Computed values

HSE06-D3(BJ)//r2SCAN+rVV10 gives the reaction SiH3* → SiH* + H2(g) (elimination from an adsorbed fragment; the group's H leaves with one of its own H atoms) at two bonded surface atoms (Si-SiH3 and Si-H) on H/Si(110) surface, H-covered everywhere but the reaction site (1.25 nm² surface cell) (remark: not checked against measurements; the saddle covers only part of the step) a ΔE‡ of 2.11 eV and an overall energy barrier including desorption (largest rise from any state to a later one) of 2.15 eV.

r2SCAN+rVV10//rev-vdW-DF2 predicts that SiF3CH3/t-WSi2(112) (Si-terminated) (remark: the same calculation in rev-vdW-DF2 missed its lab check on binding energies) has an adsorption free energy in the harmonic approximation at 200 °C and 10 Pa of 0.80 eV, an adsorption free energy in the harmonic approximation at 300 °C and 10 Pa of 1.02 eV and an adsorption free energy in the harmonic approximation at 400 °C and 10 Pa of 1.24 eV.

PBEsol on r2SCAN geometries predicts that 1/2[110](001) slip in hafnium nitride (space group Fm-3m, No. 225) (remark: not checked against measurements) has an unstable stacking fault energy γ_usf with in-plane relaxation also allowed of 2573 mJ/m².

HSE06-D3//r2SCAN+rVV10 predicts that (3-aminopropyl)triethoxysilane adsorbed on α-cristobalite SiO2(101) with 4.9 single silanols per nm² (molecular adsorption, coverage 0.61 nm⁻²) (remark: the same calculation in r2SCAN+rVV10 missed its lab check) has an adsorbate binding energy Eb (more negative = stronger binding) of -1.65 eV.

optB88-vdW//rev-vdW-DF2 predicts that the dissociation step MoO2(NH)Cl(ad) → MoO2Cl(ad) + NH(ad) on β-Mo2N(001) with mixed Mo/N termination (remark: this method puts whole depositions too far uphill; the program warned about an electronic state) has a ΔEr (each adsorbed species calculated separately) of 0.08 eV.

PBEsol on r2SCAN+rVV10 geometries gives a polar o-phase (Pca21) ZrO2 (011) film with 8 layers of metal ions and vacuum on both sides (polar axis along c, 2 O per surface replaced by 2 F each, per 38 Å² cell) (remark: not checked against measurements; it may have no barrier to the lower form; only metastable) a vacuum level difference between the polar faces (positive minus negative) of -1.30 eV.

PBE0-D3(BJ)//ωB97X-D3(BJ) predicts that the gas-phase ligand exchange RhCp(CO)2 + Al(CH3)3 → Rh(CH3)(CO)2 + Al(CH3)2Cp (remark: not checked against measurements; the saddle lies below the separated products; part of the path wasn't followed, so the barrier may be higher) has a ΔH‡ (298 K, singlet path, vs. separated reactants) of 47.3 kJ mol⁻¹.

HSE06 on r2SCAN geometries predicts that an O atom (bonded to 2 In, 1 Ga and 1 Zn; 3.96 Å from the defect) at interstitial H (charge -1; as H on metal; nearest metals In at 1.9 Å, In at 1.9 Å, Zn at 2.7 Å, In at 3.2 Å and In at 3.3 Å) in amorphous In-Ga-Zn-O (In:Ga:Zn = 3:2:1) (remark: such values missed their lab check; a learned potential made the glass; usually not the lowest form at this charge; the sign means little, as η is near 1) has a ¹⁷O quadrupole coupling constant (C_Q) of 2.28 MHz.

optB88-vdW//rev-vdW-DF2 gives the reaction Ni(tmeda)Cl2* → Ni(CH3N(CH3)CH2CHN(CH3)CH3)Cl2* + H* on Al/Ni-terminated NiAl(110) precovered with 12.2 Al per nm² (1.64 nm² cell, tmeda: tetramethylethylenediamine) (remark: the same calculation in rev-vdW-DF2 missed its lab check on clean surfaces' barriers; the surface itself rearranges; only an estimate, as no saddle converged; it binds differently on the clean surface) a difference in gas-referenced transition-state energy between the covered and clean surfaces (covered − clean) of -1.75 eV.

PBEsol predicts that polar orthorhombic Hf0.5Zr0.5O2 (space group Pca2_1) with 6.25% of the cations replaced by Ca and 12.5% by Nb (zero external stress, single Hf13Zr13Nb4Ca2O64 SQS cell, concerted ferroelectric switching via tetragonal geometry) (remark: the same calculation in r2SCAN+rVV10 missed its lab check; the tetragonal structure is no minimum here, so the path may pass by others; real films switch at far lower fields) has an intrinsic coercive field from max. dE/dP along the path, forward switching of 10.1 MV/cm and a backward intrinsic coercive field (maximum-slope estimate from the switching path) of 13.5 MV/cm.

HSE06 predicts that a vacancy of In beside a vacancy of Se in free-standing monolayer InSe (remark: such sites, shapes and spins missed their lab check) has a μ_spin, net, at charge +2 of 1 μ_B, a μ_spin, net, at charge +1 of 0.0 μ_B, a μ_spin, net, at charge 0 of 1 μ_B and a μ_spin, net, at charge -1 of 0.0 μ_B.

r2SCAN with semicore states predicts that a Zn atom (bonded to 4 O at 1.93 to 2.04 Å) in low-density amorphous InGaZnO4 (4.75 g/cm³) (defect-free quenched configuration #4) (remark: such values missed their lab check; a learned potential made the glass) has a nuclear quadrupole coupling constant C_Q of ⁶⁷Zn of 47.8 MHz.

LAK on r2SCAN geometries predicts that an O atom (neighbours Ga at 1.86 Å (which has 3 O), In at 2.21 Å (6 O), In at 2.21 Å (6 O), In at 2.40 Å (6 O); 3.1 Å from the defect) at an O vacancy (charge +1; the missing O was bonded to 1 In and 2 Ga; nearest metals Ga at 1.7 Å, In at 1.9 Å, Ga at 2.5 Å, Ga at 3.3 Å and In at 3.4 Å) in In-Ga-O in the amorphous phase (In:Ga at. ratio 1:1) (remark: a learned potential made the glass; this form is never the stable one in HSE06) has a s-channel spin population in the atom's projector augmented-wave sphere of 0.003 electrons and a p-electron spin moment of the atom within its PAW sphere of 0.037 electrons.

HSE06-D3(BJ)//r2SCAN+rVV10 gives the reaction [C6H6N]* + Ru(EtCp)2 → EtCp* + [C6H6N]Ru(EtCp) (Ru(EtCp)2 = bis(ethylcyclopentadienyl)ruthenium) at a full inhibitor layer of aniline (bound by aniline + OH* → C6H6N* + H2O; 3.6 per nm²), less one molecule per cell, on wurtzite CoO(0001) with 5.7 bridging OH per nm² (a model of native cobalt oxide) (1.40 nm² supercell) (remark: not checked against measurements) a reaction energy including product desorption, relative to the separated reactants of 3.29 eV.

transition-state theory on optB88-vdW//r2SCAN+rVV10 predicts that the reaction N-H* + CoCp2 → N-Co(C5H5)* + CpH (CoCp2 = bis(cyclopentadienyl)cobalt) on a-Si3N4 with an areal density of 4.3 per nm² for NH2 and 4.3 per nm² for NH (1.16 nm² supercell, gas pressure 10 Pa) (remark: r2SCAN+rVV10 missed its lab check on sticking probabilities; a lower path may exist; a spin crossing wasn't calculated; its edge-sharing tetrahedra may be unusually reactive; one patch of a glass that a learned potential made; the slab has a lower form) has an Arrhenius activation energy Ea with the adsorbed state as initial state, T = 250 °C of 1.24 eV, a lg(k/s⁻¹) for the reaction starting from the adsorbed state, 250 °C of -0.5, a log10 of the reverse rate constant in s⁻¹ at 250 °C of 5.6 and a log10 of the fraction of impinging molecules that react at 250 °C of -13.8.

a collision-limit estimate on ωB97M(2)//PBE0-D3(BJ) predicts that the gas-phase reaction TaF5(NH2Me) → TaF5 + MeNH2 (remark: not checked against measurements) has an upper bound on log10(k∞/s⁻¹) at 200 °C of 1.7, an upper bound on log10(k∞/s⁻¹) at 300 °C of 4.5 and an upper bound on log10(k∞/s⁻¹) at 400 °C of 6.5.

ωB97X-D3(BJ) predicts that gaseous NFCl2 (name: dichlorofluoroamine) has a distance between N and F of 1.393 Å, a N–Cl distance (center to ligand) of 1.736 Å, a bond angle ∠(Cl–N–Cl) of 108 ° and a Cl–N–F valence angle of 105 °.

r2SCAN+rVV10 gives the reaction H(g) → H(surface) on H-covered TiN(100) at a coverage of 11.2 H atoms/nm², starting from the clean surface (0.71 nm² surface cell) (remark: not checked against measurements; a rebuilt layer, which a real surface needn't reach) a cumulative average reaction energy up to this coverage, starting from zero of -2.28 eV.

rev-vdW-DF2 gives C2H4(a) → CH2CH(a) + H(a) on the Si-terminated (111) face of NiSi2 (remark: not checked against measurements) a ΔEr (each adsorbed species calculated separately) of 0.43 eV.

HSE06 gives self-trapped holes (a peroxide at charge +2) in amorphous In-Ga-Zn oxide (In:Ga:Zn = 1:4:1) (Fermi level at the conduction band minimum, against the perfect film) (remark: a learned potential made the glass; not checked against measurements, and a related check on crystals missed) a standard deviation over sites at the top of the valence band of the formation energy (charge +2) of 0.39 eV.

scalar-relativistic r2SCAN gives the Ne + Mn system (two neutral atoms in free space) (lowest state identified, spin-unrestricted SCF) a Nα − Nβ at R = 0.4 Å of 1, a Nα − Nβ at R = 0.45 Å of 3, a Nα − Nβ at R = 0.5 Å of 3, a Nα − Nβ at R = 0.6 Å of 3, a Nα − Nβ at R = 0.7 Å of 3 and a Nα − Nβ at R = 0.8 Å of 3.

r2SCAN-D4//ωB97X-D3(BJ) predicts that gaseous W(OMe)2 (name: dimethoxotungsten) (remark: not checked against measurements; a ground state's spin is unsure) has a first vertical ionization energy of 6.14 eV and an ionization energy (adiabatic) of 6.11 eV.

PBE0-D3(BJ)//ωB97X-D3(BJ) gives the product-side complex on the gas-phase silylation pathway from Ni(CH2CHCH2)2 + Si2H6 to Ni(CH2CHCH2)(SiH3) + SiH3CH2CHCH2 (singlet state) (remark: not checked against measurements) a relative enthalpy at 298 K (vs. separated reactants) of -56.5 kJ mol⁻¹.

r2SCAN with HSE06 band edges gives Ta in an interstitial position (Ta_i) in o-hafnium oxide (space group Pca2_1, No. 29) (μi = μi(pure element) for every species) (remark: a lower state may be missing; an unsure finite-size correction; not checked against measurements) a midgap formation energy of 4.92 eV and a favoured charge state with the Fermi energy at the middle of the band gap of 4 e.

optB88-vdW on rev-vdW-DF2 geometries gives an ordered monolayer of the phosphonic acid C2H7O3P (R-PO(OH)2 → RPO3H* + H*, R = ethyl, H* on a surface anion) on clean alpha-Al2O3 (0001) (1-molecule cell, 2.56 molecules/nm²) (remark: not checked against measurements; protons moved, so the layer isn't quite the equation's product; includes a rearrangement of the surface) an energy of reaction per attached molecule starting from the unfunctionalised substrate and the gas (negative if downhill) of -4.75 eV.

r²SCAN predicts that an O atom (bonded to 1 In and 2 Ga; 1.59 Å from the defect) at interstitial H (charge -1; as a hydroxyl; nearest metals Ga at 2.5 Å, Ga at 2.6 Å, Ga at 2.6 Å, In at 2.7 Å and Ga at 3.4 Å) in amorphous In-Ga-Zn-O (In:Ga:Zn = 1:2:1) (remark: not checked against measurements; a learned potential made the glass; metals trap two of the electrons, and in HSE06 such forms are almost never as stable as charge +1; includes a lasting rearrangement of the glass; without the cell's charged background, about 0.2 eV higher per unit of positive charge; with the core hole its sign may differ) has an O 1s XPS binding energy shift (initial-state approximation) referenced to the mean of all O sites in the defect-free film of 0.36 eV and an O 1s binding energy shift in the initial-state approximation, relative to the same atom without the defect of 0.45 eV.

optB88-vdW//r2SCAN+rVV10 gives the reaction [C6H15O3Si]* + Ru(chd)(CO)3 → [C6H15O3Si]Ru(chd)(CO)2* + CO (Ru(chd)(CO)3 = tricarbonyl(1,3-cyclohexadiene)ruthenium) at a full inhibitor layer of trimethoxy(propyl)silane (bound by Si(nPr)(OMe)3 → SiC6H15O3* + ½ H2; 1.9 per nm²) on bare Ru(0001) (1.57 nm² cell) (remark: not checked against measurements) an ETS relative to the separated reactants of 1.10 eV, a barrier height measured from the adsorbed state of 1.94 eV, a final-state energy with products adsorbed, relative to reactants at infinite separation of 0.86 eV and a reaction energy including product desorption, relative to the separated reactants of 1.10 eV.

HSE06 on r2SCAN geometries gives an O atom (bonded to 4 Zn; 3.34 Å from the defect) at an O vacancy (charge 0; the missing O was bonded to 1 Ga and 3 Zn; nearest metals Ga at 1.6 Å, Zn at 1.6 Å, Zn at 1.9 Å, Zn at 2.5 Å and Zn at 3.3 Å) in amorphous In-Ga-Zn-O (In:Ga:Zn = 1:3:6) (remark: such values missed their lab check; a learned potential made the glass) a ¹⁷O quadrupole coupling constant (C_Q) of -1.02 MHz.

HSE06-D3(BJ)//r2SCAN+rVV10 predicts that the reaction Cr* + WF6(g) → [1 W in Cr's place, with 3 F adsorbed]* + CrF3(g) at a top Cr atom (originally bonded to 5 O) on pristine Cr2O3(01-12) surface (1.32 nm² surface cell) (remark: not checked against measurements) has a calculated reaction energy of the conversion reaction of -0.07 eV.

RPBE//r2SCAN+rVV10 predicts that the reaction 1/2 Cl2(g) → Cl(surface) on Cl/Ag(100) with 9.0 Cl atoms nm⁻² adsorbed on the originally clean surface (1.33 nm² surface cell) (remark: r2SCAN+rVV10 missed its lab check; a rebuilt layer, which a real surface needn't reach) has a cumulative average reaction energy up to this coverage, starting from zero of -1.05 eV and an avg. reaction energy, initial coverage 6.0 nm⁻², final coverage as stated of -0.49 eV.

r2SCAN-D4/SMD//B3LYP-D4 gives the aqueous cleavage of the Si-O bond of Si(OSiH3)2(SiH3)-OSiH3 (a cluster model of silicon's native oxide) by acid hydrolysis with H3O⁺ (3 further explicit waters, etchant at 1 mol/L, an alternative to the lowest path found, direct path with no adduct) (remark: this method missed its lab check; probably too high, as the hydronium must stay beside the bond) a Gibbs free energy of activation ΔG‡ at 25 °C for the greatest climb from the reactants or any previously reached minimum of 104.3 kJ mol⁻¹.

ωB97M-V//ωB97X-D3(BJ) gives the gas-phase ion-pair formation e⁻ + RuCl2Br → RuClBr⁺ + Cl⁻ + e⁻ (remark: not checked against measurements) a thermochemical threshold Eth(0 K) of 8.38 eV.